K3NaCu4S4 (C2/m) by hybrid DFT (HSE06) -> ρ 3.432 g/cm3, average nearest-neighbor distance 2.600 angstrom, unit cell dimension a 19.59 angstrom, length of lattice vector b 3.983 angstrom, c-axis length 6.914 angstrom, β (conventional cell) 110.4 deg
NdBi₂O₄I (P4/mmm) by OFR2 -> electronic density of states near the Fermi level (within about 0.4 eV) 0.304 states/eV per atom, degree of spin polarisation around EF 99.21 %, highest spin moment of any atom 2.263 μ_B
MnGaSn(001) surface (I4/mmm), 6.1-Å-thick slab by PBEsol+SOC -> magnetization M 1.02 μB per atom
LiBeAs (P63mc), (11-20) surface, 9.6 Å film by EV93 -> theoretical smallest valence-to-conduction band gap at the same k-point 0.976 eV
Ir₂CoNi(100) surface (I4̄m2), 3.6-Å-thick slab by MACE-MPA-0 (machine-learned potential) -> γ_surf 2.37 J m⁻²
LaPtCu4 (F-43m), neutral Pt vacancy, 24-atom cell, from the pure elements by hybrid DFT (HSE06) (remark: doubtful: it includes the strain energy of another functional's geometry) -> defect formation enthalpy ΔHf 2.24 eV
BaGaSnH (P3m1), As_Sn, substitution level 1/9 by hybrid DFT (HSE06) -> theoretical largest spacing between adjacent energy levels near the Fermi level 0.300 eV, theoretical gap between the highest occupied and lowest unoccupied levels 0.000 eV
Sc₂V₃O₈(100) surface (C2/m), 5.0-Å-thick slab by DFT (r2SCAN) -> average nearest-neighbor distance 1.907 angstrom, film thickness (nucleus to nucleus) 3.667 angstrom, minimum atomic pair distance r_min 1.888 angstrom
Sn₂TeSe₆, neutral Te_Sn in a sheet, 27-atom supercell by DFT (LDA) -> IP 5.82 eV
Sb6S4Te5 (Cm) by rVV10 (remark: doubtful: the gap is so narrow that the bands may be inverted) -> directional harmonic mean hole mass ⟨1/mh*⟩⁻¹ 0.213 mₑ
GeSiC (I4̄m2), P_Si, substitution level 1/10 by DFT (LDA) (remark: doubtful: it includes the strain energy of another functional's geometry) -> substitution energy 0.89 eV
Co₂Pd₂Ni₅(100) surface (C2/m), 5.1-Å-thick slab by PBEsol+SOC -> theoretical energy gap 0.00 eV